{"formula": "MnRh₂As", "sg": "Immm", "xc": "r2SCAN meta-GGA", "D(EF) [per eV per atom]": 0.33}
{"formula": "Ca₂Ni₇", "sg": "R3̄m", "xc": "r2SCAN meta-GGA", "D(EF) [per eV per atom]": 0.71}
{"formula": "ScPd2Al", "sg": "P4/mmm", "xc": "r2SCAN meta-GGA", "D(EF) [per eV per atom]": 0.48}
{"formula": "Ni₅PtTe₁₂", "sg": "C2/m", "xc": "r2SCAN+rVV10", "D(EF) [per eV per atom]": 0.46}